DFT results

Compound & Case & Method & Remark & Binding energy of the W 4f7/2 photoemission line (zero at the Fermi level, calibrated using one measured line) [eV] & XPS chemical shift of W 4f7/2 from the substrate component [eV] & Initial-state component of the W 4f7/2 binding energy shift with respect to the substrate line [eV] & W 4f7/2 final-state shift vs. the substrate line [eV] \\
\hline
bare (110)-oriented tungsten surface & surface W atom (bonded to 10 W, and to Cl of the adsorbate; level with the adsorbate-free surface's top heavy atom; one of 6 alike) beside reacted InCl3 (split into In (on W) and 3 × Cl (on W)), surface coverage 0.88 nm⁻² & r²SCAN ΔSCF on r²SCAN+rVV10 geometries & its lab check passed, but had no case like this; other products may be lower & 31.21 & -0.19 & 0.01 & -0.20 \\